Simulation summary

Formula, Space group, Case, Method, Adhesion work on the Ag(111) surface (r2SCAN meta-GGA) [J/m2], Wetting ratio with the silver (111) surface calculated using the r²SCAN meta-GGA, Specific interfacial energy in contact with silver (111) using the r2SCAN functional [J/m2]
Ta2SnY2PbO12, "P2/c, no. 13", partner: Ag(111), r²SCAN, 1.32, 0.73, 0.41